Calculated properties

When Ru substituting for Ir in Y4IrIn (F-43m) (1 in 4) is calculated with SevenNet-l3i5 (machine-learned potential), the substitution energy is 1.16 eV.

When HfPdNiAl (P-3m1, #164) is calculated with HISS, the near-Fermi-level density of states (DOS, window half-width ≈ 0.4 eV) is 0.377 states/eV per atom.

When the CuSbSe (100) surface (Pmn21, #31) (9.6 Å slab) is calculated with r2SCAN, the average nearest-neighbor distance ⟨d_NN⟩ is 2.485 angstrom, the film thickness measured between the outermost atomic centers is 7.649 angstrom and the shortest interatomic contact is 2.399 angstrom.

We ran PBEsol on Ta substituting for Nb in NbCo4Al (F-43m) (1 in 4) (remark: doubtful) and found that its total magnetic moment per cell is 4.091 Bohr magnetons.

We ran mBEEF on a Na atom occupying a Li lattice site (Na_{Li}) in LiSr3NbO6 (R-3c, #167) (1-in-4 replacement) (remark: doubtful: it includes the strain energy of another functional's geometry) and found that its substitution energy is 0.39 eV.

When a neutral Se-on-Ga antisite defect (Se_{Ga}) in In2GaTe2Se (I4mm, #107) (pure-element reservoirs, 30-atom supercell) is calculated with PBEsol, the E_f is 0.58 eV.

When SrNi2Sb2 (P4/nmm, #129) is calculated with r²SCAN+rVV10, the near-Fermi-level density of states (DOS, window half-width ≈ 0.4 eV) is 0.570 states/eV per atom.

When a (100) film of Ti2NbC (about 10 Å thick (on the ordered crystal's own axes), with Cr for the outermost Ti) is calculated with r2SCAN (remark: doubtful), the vacuum work function is 4.23 eV.

We ran PBEsol on Hf4Ag3PdCu4 (I4mm, #107) and found that its D_calc is 11.99 g cm⁻³, its average nearest-neighbor distance ⟨d_NN⟩ is 2.732 angstrom, its unit cell dimension a is 4.762 angstrom, its unit-cell parameter c is 17.07 angstrom, its average distance from Pd to its 10 nearest neighbors is 2.788 angstrom and its average distance from Ag to its 10 nearest neighbors is 2.811 angstrom.

When an Ir atom occupying a Ge lattice site (Ir_{Ge}) in Ge2N2O (Cm, #8) (1-in-12 replacement) is calculated with HSE06, the unit cell dimension a is 5.816 angstrom, the b-axis lattice constant is 9.441 angstrom, the unit-cell parameter c is 5.131 angstrom, the mean dopant-site bond length (CN = 4) is 1.934 angstrom and the atomic volume change ΔΩ/Ω_0 is 1.310 %.

When Ru2Co2NiAl5 (Amm2, #38) is calculated with PBEsol, the lowest zone-center optical phonon frequency (negative if imaginary) is 111.4 cm⁻¹.

We ran r²SCAN+rVV10 on the Hf2TaIr (110) surface (P4/mmm, #123) (9.2 Å slab) and found that its vacuum work function is 4.31 eV.

When the SrPt2In2 (010) surface (C2/m, #12) (8.8 Å slab) is calculated with r2SCAN, the vacuum work function is 3.76 eV.

When a neutral Cs vacancy (7-fold site) in Cs2AgCl (Cmcm) (40-atom cell) is calculated with LDA, the theoretical energy gap between occupied and unoccupied states is 0.000 eV.

We ran B3PW91 on GaAlBAs3 (Imm2, #44) and found that its theoretical largest gap near E_F is 2.041 eV and its theoretical energy gap between occupied and unoccupied states is 2.041 eV.

When a (001) film of Cu3Sn (about 10 Å thick, with In for the outermost Sn) is calculated with HSE06 (remark: doubtful), the vacuum work function is 4.29 eV.